Computed values

| compound | symmetry | functional | result |
|---|---|---|---|
| Ba2Pd4BiSb3 | P-4m2 | r2SCAN+rVV10 | Bi 6p PDOS per atom integrated over occupied states 3.4; occupied Bi 6p band center relative to the Fermi level -3.19 eV; Sb 5s PDOS per atom integrated over occupied states 1.7; occupied Sb 5s band center relative to the Fermi level -9.55 eV; Sb 5p PDOS per atom integrated over occupied states 3.8; occupied Sb 5p band center relative to the Fermi level -3.01 eV |
| Y6MgPd2 | Immm | r2SCAN meta-GGA | Y 4d PDOS per atom integrated over occupied states 2.1; occupied Y 4d band center relative to the Fermi level -1.31 eV; Pd 4d PDOS per atom integrated over occupied states 9.3; occupied Pd 4d band center relative to the Fermi level -3.68 eV |